Simulation summary

formula & space group & system & method & remark & result \\
\hline
Nb$_5$Mo & P4/mmm & - & PBEsol & - & atomic volume 17 Å3/atom \\
Cu2CdSnSe4 & C2 & - & r²SCAN+rVV10 & - & D(E) averaged from about 0.4 eV below to about 0.4 eV above E$_F$ 0.444 states/eV per atom \\
GdSn$_3$ & Pm-3m & - & PBEsol & not the ground state & D(E) averaged from about 0.2 eV below to about 0.2 eV above E$_F$ 0.662 states/eV per atom; DOS spin polarization near E$_F$ -28.30 %; largest local spin magnetic moment μ$_{spin}$ 6.689 μB \\
Lu$_2$AlNbO$_7$ & Cm & (001) in-plane biaxial strain of -0.8% & HSE06@PBE & - & calculated E$_g$ (direct) 6.399 eV \\
CsRbO$_2$ & C2 & C2 chemical order, 62% hetero-pairs & LDA & - & direction-averaged hole mass m$_h$ (harmonic mean) 4.044 m_e; energy difference ΔE with respect to the C2/c ordered configuration 2.539 meV per atom \\
TaTiCo$_2$ & P4/mmm & ε_[001] = -4.5%, uniaxial & r2SCAN & - & D(E) averaged from about 0.2 eV below to about 0.2 eV above E$_F$ 1.113 states/eV per atom; average electron speed at the Fermi level 3.459 10⁵ m/s; E(ε) − E(0) 15.56 meV per atom; uniaxial stress (tension positive) -9.873 GPa \\
Pb$_3$HgSe$_2$Te$_2$ & R-3m & - & TASK & - & calculated bandgap 0.6 eV \\
NaCdF3 & R3c & - & B3PW91 & - & calculated E$_g$ (direct) 5.740 eV \\